Calculated properties

r²SCAN ΔSCF on r²SCAN+rVV10 geometries predicts that an N atom (bonded to 2 C and Sn, and to Cu of the surface; one of 2 alike) of intact adsorbed Sn(NMe2)4 on bare Cu(111) (coverage 0.67 per nm²) (remark: not checked against measurements; partly dissociated, with a bond stretched by over 18%; at best metastable, as a reacted form is lower) has a core-level N 1s binding-energy shift (relative to N bonded to 2 C and Sn in gaseous Sn(NMe2)4, after adding the adsorbate-free surface's work function) of -1.36 eV, an initial-state part of the N 1s shift (relative to N bonded to 2 C and Sn in gaseous Sn(NMe2)4, after adding the adsorbate-free surface's work function) of 1.19 eV and a final-state (screening) part of the N 1s shift (relative to N bonded to 2 C and Sn in gaseous Sn(NMe2)4, after adding the adsorbate-free surface's work function) of -2.55 eV.

DFT-r2SCAN gives manganese diffusing by the vacancy mechanism in cubic OsAl [Pm-3m] (on Os's site, paired with a vacancy of Os) a Bader charge of Mn (in the lowest state) of 0.16 e, a magnetic moment of Mn (in the lowest state) of 3.44 μB, a relaxation volume (in the lowest state) of 0.5 Å³, a shortest Mn-Al distance (in the lowest state) of 2.62 Å and a shortest Mn-Os distance (in the lowest state) of 2.86 Å.

PBE0-D3(BJ)//ωB97X-D3(BJ) gives the gas-phase ligand exchange MoOF4 + SiH2I2 → MoOF3I + SiH2FI (remark: not checked against measurements) a reaction enthalpy at 298 K of -27.1 kJ/mol.

HSE06 ΔSCF predicts that an O atom (bonded to 2 Si at 1.61 to 1.62 Å with an angle of 130°; 4.6 Å from the defect's centre; 1.6 Å into the amorphous SiO2 from the interface) at an O vacancy (charge 0; 0.2 Å into the amorphous SiO2 from the interface) in a stack of SiO$_2$/Si$_3$N$_4$ (remark: atoms' shifts narrowly missed their lab check; one small model of the interface) has a core-level O 1s binding-energy shift (relative to the same atom without the defect) of -0.07 eV.

DFT-HSE06 gives an N vacancy with added 2 H near the interface of pseudomorphic Al0.25Ga0.75N on GaN(0001) (1.6 Å into the GaN from interface 1, the Ga face, (0001), of GaN against Al0.25Ga0.75N) (remark: one site in one model; a metastable level; the passivant doesn't stay bonded at the defect; its depth differs with its charge; this method missed its lab check) a transition level above valence band of GaN (+3/+2) of 2.26 eV.

RPBE//rev-vdW-DF2 gives the reaction Ni(tmeda)Cl* + AlH(CH3)2Cl* → Ni(tmeda)(CH3)Cl* + AlH(CH3)Cl* on Al-terminated Ni2Al3(10-11) (tmeda: tetramethylethylenediamine) (remark: this method puts whole depositions too far uphill; a bond is so stretched that an adsorbate may be little more than its pieces) a reaction energy (each species adsorbed separately) of 0.49 eV.

DFT-PBEsol gives cubic yttrium oxide (Y$_2$O$_3$) [Ia-3] (bixbyite-type structure, in tension along [100], other stresses relaxed) a true tensile stress (at 1% tensile strain) of 1.47 GPa, a true tensile stress (at 2.5% tensile strain) of 3.81 GPa, a true tensile stress (at 5% tensile strain) of 8.02 GPa, a true tensile stress (at 7.5% tensile strain) of 12.5 GPa, a true tensile stress (at 10% tensile strain) of 17.3 GPa and a true tensile stress (at 12.5% tensile strain) of 22.2 GPa.

r²SCAN on r²SCAN+rVV10 geometries predicts that a Ga atom (bonded to 3 C, and to O of the surface) of intact adsorbed GaMe3 on α-quartz SiO$_2$(10-10) surface with vicinal silanols at 7.6 per square nanometre (coverage 0.76 per nm²) has a Bader charge of Ga (ground state) of 1.34 e, a Bader charge of Ga (with the core hole, counting its charge) of 1.62 e and an adsorbate's gain of Bader electrons with the core hole (which overstates the charge transfer) of 0.10.

DFT-HSE06 gives a lithium-on-gallium substitution next to a tin-on-gallium substitution in monoclinic gallium oxide (charge +1, spin 1, on the Ga site with 4 O at a mean 1.84 Å and the Ga site with 6 O at a mean 2.00 Å, about Cs symmetry, nucleus: Ga with 4 O at 1.82 to 1.86 Å, 3.31 Å from the atom with the most spin, mean of 2 alike) (remark: the sign means little, as η is near 1) a quadrupole coupling eQVzz/h of ⁶⁹Ga of 17.5 MHz and a field-gradient asymmetry η of 0.97.

TASK predicts that carbon substituting for oxygen together with added hydrogen near the amorphous SiO$_2$/amorphous InGaZnO$_4$ interface (2.5 Å into the amorphous InGaZnO4 from interface 2) (remark: one site in one model; a metastable level in HSE06; the glass itself may hold the carrier; includes a wider rearrangement of the stack; an unsure charge correction; the same calculation in HSE06 missed its lab check) has a transition level above valence band of amorphous InGaZnO4 (+3/+2) of 1.79 eV.

ωB97M-V/C-PCM//B3LYP-D4 predicts that the aqueous cleavage of the Si-B bond of SiH2(OH)-BH3⁻ (a cluster model of boron-doped silicon) by HF2⁻ with NH4⁺ (3 further explicit waters, etchant at 1 mol/L, its parts already together, direct path with no adduct) (remark: this method missed its lab check; no saddle was found, so a constrained structure stands in for it) has a Gibbs energy of the second transition state relative to the separated reactants (Si-F forms and Si-B breaks, 25 °C) of 51.5 kJ/mol.

optB88-vdW//rev-vdW-DF2 gives the reaction HI* → H* + I* on Ru(0001) precovered with 2.5 acac per nm² (1.59 nm² cell, acac: acetylacetonate) (remark: the same calculation in rev-vdW-DF2 missed its lab check on clean surfaces' barriers; the layer rearranges into a higher form than its reference, and a lower one may exist; a lower path, on which other bonds change too, may exist; any barrier to entering the layer is left out; the saddle is mainly another motion than the bond's breaking) an energy of the transition state relative to the gas-phase reactant of -0.09 eV.

DFT-HSE06 predicts that In on Ge's site next to interstitial H in diamond-cubic Ge [Fd-3m] (in its lowest form at each charge) has a change in formation energy at a hydrostatic volume change of -1.5% (charge 0) of 141 meV, a change in formation energy at a hydrostatic volume change of +1.5% (charge 0) of -139 meV, a change in formation energy at -2% biaxial strain in the (001) plane in the most favourable orientation (charge 0) of 216 meV and a change in formation energy at -1% strain under uniaxial stress along [110] in the most favourable orientation (charge 0) of 49 meV.

DFT-r2SCAN gives a nitrogen vacancy defect next to hydrogen in an interstitial position in beta-silicon nitride (on the N site with 3 Si neighbours at a mean 1.73 Å, net spin 1 μB at charge +1 and 0 μB at charge 0, in a metastable form at charge 0) (remark: one charge is never the lowest (negative U); a lower electronic state was found; such barriers missed their lab check, and real ones can be far lower) a Marcus capture barrier (electron capture at charge +1) of 0.98 eV, a classical capture barrier from the configuration-coordinate curves (hole capture at charge 0) of 0.00 eV and a Marcus capture barrier (hole capture at charge 0) of 0.00 eV.

ωB97M-V/C-PCM//B3LYP-D4 predicts that aqueous peracetic acid–HF oxidation of the Si–Si bond of SiH(SiH$_3$)(OH)–SiH$_3$ as a molecular model of silicon (3 further explicit waters, etchant at 1 mol/L, its parts already together, multistep oxidation) (remark: this method missed its lab check) has a Gibbs energy of the reactant complex relative to the separated reactants (25 °C) of 19.2 kJ/mol, a Gibbs energy of the first transition state relative to the separated reactants (Si-O forms and H transfer, 25 °C) of 64.4 kJ/mol, a Gibbs energy of the intermediate relative to the separated reactants (adduct, 25 °C) of 62.9 kJ/mol, a Gibbs energy of the second transition state relative to the separated reactants (Si-O forms, Si-Si breaks, O-O breaks and H transfer, 25 °C) of 85.9 kJ/mol and a Gibbs energy of the product complex relative to the separated reactants (25 °C) of -515.9 kJ/mol.

HSE06 ΔSCF on r²SCAN geometries predicts that an O atom (neighbours In at 2.11 Å (which has 5 O), In at 2.14 Å (5 O), In at 2.25 Å (5 O), In at 2.55 Å (5 O); 2.35 Å from the defect) at an O vacancy (charge +2; the missing O was bonded to 3 In; nearest metals In at 2.2 Å, In at 2.3 Å, In at 2.4 Å, Ga at 3.6 Å and Ga at 3.8 Å) in amorphous InGaO_x (In/Ga = 3/1) (remark: not checked against measurements; a learned potential made the glass; includes a lasting rearrangement of the glass; without the cell's charged background, about 0.2 eV higher per unit of positive charge) has a core-level O 1s binding-energy shift (relative to its element's mean in the defect-free film) of 0.74 eV.

DFT (LDA) predicts that t-phase ZrO$_2$ (P42/nmc) anion-doped with S on 3.12% of the anion sublattice (stress-free, Zr32O62S2 cell) (remark: the same calculation in r2SCAN+rVV10 missed its lab check; the tetragonal cell is distorted, and is tetragonal only on average) has an energy relative to the polar Pca21 phase of 31.9 meV per formula unit.

r²SCAN+rVV10 gives a hexagonal wurtzite Al$_{0.67}$Sc$_{0.33}$N(0001) slab between the Ti-terminated (111) surfaces of two TiN electrodes shorted together (8 cation planes thick, ordered alloy with zigzag chains of the rarer cation, rock-salt TiN strained to fit the film, abrupt single-domain model, polarized from bottom to top, with one N moved from the film's outermost layer into the electrode at the bottom interface, one per 55 Å², neutral cell, planes counted from the interface that the polarization points away from) (remark: not checked against measurements; the electrode is strained by up to 5.6%) a density of states at the Fermi level in cation plane 1 of 0.085 per eV per cation, a density of states at the Fermi level in cation plane 2 of 0.011 per eV per cation, a density of states at the Fermi level in cation plane 3 of 0.0016 per eV per cation, a density of states at the Fermi level in cation plane 4 of 0.00025 per eV per cation, a density of states at the Fermi level in cation plane 5 of 0.00023 per eV per cation and a density of states at the Fermi level in cation plane 6 of 0.00093 per eV per cation.

HSE06 ΔSCF on r²SCAN geometries predicts that Zr on Al's site next to interstitial N in wurtzite AlN [P63mc] (charge -2, atom: N with 5 Al at 1.94 to 2.05 Å, 1 Zr at 2.12 Å and 3 N at 2.28 to 2.31 Å, part of the defect) (remark: such values missed their lab check) has a core-level N 1s binding-energy shift (relative to the perfect crystal) of -3.11 eV.

HSE06 on r²SCAN geometries gives a Zn atom (bonded to 5 O; 3.18 Å from the defect) at an O vacancy (charge +2; the missing O was bonded to 2 In and 1 Zn; nearest metals Zn at 2.3 Å, In at 2.5 Å, In at 2.9 Å, Zn at 3.2 Å and In at 3.2 Å) in amorphous InZnO_x (In/Zn = 5/1) (remark: such values missed their lab check; a learned potential made the glass; the sign means little, as η is near 1) a quadrupole coupling C_Q of ⁶⁷Zn of 11.6 MHz.

r²SCAN+rVV10//rev-vdW-DF2 predicts that the reaction Al(CH3CH(CH2)CH3)3(g) + Ru(C6H6)(chd)(g) → RuAl(s) + 2 C6H6(g) + 3 CH3C(CH2)CH3(g) + 5/2 H2(g) (chd: 1,3-cyclohexadiene) (remark: this method missed its lab check, putting depositions too far uphill) has an electronic reaction energy of 0.05 eV, a reaction free energy with each gas at 1 bar (200 °C) of -4.34 eV, a reaction free energy with each gas at 1 bar (300 °C) of -5.11 eV and a reaction free energy with each gas at 1 bar (400 °C) of -5.89 eV.

DFT-r2SCAN predicts that In at a Σ = 5 (001) twist boundary in fcc Rh (one solute atom per 0.72 nm²) (remark: this method missed its lab check) has a segregation energy from a substitutional site in bulk Rh (negative if bound) (most stable site) of -0.66 eV.

DD-r²SCAN gives a vanadium-on-titanium substitution in anatase (titanium dioxide) (net spin 1 μB at charge 0 and 2 μB at charge -1) (remark: the host also self-traps holes; such barriers missed their lab check, and real ones can be far lower) a Marcus capture barrier (hole capture at charge -1) of 1.09 eV.

HSE06 on r²SCAN geometries predicts that an O atom (bonded to 1 In and 2 Ga; 3.77 Å from the defect) at interstitial H (charge -1; as a hydroxyl; nearest metals Ga at 2.6 Å, Ga at 2.7 Å, Ga at 2.8 Å, Ga at 2.9 Å and Ga at 3.0 Å) in amorphous InGaO_x (In/Ga = 1/5) (remark: such values missed their lab check; a learned potential made the glass; metals trap two of the electrons, and in HSE06 such forms are almost never as stable as charge +1; includes a lasting rearrangement of the glass) has a quadrupole coupling C_Q of ¹⁷O of -5.00 MHz.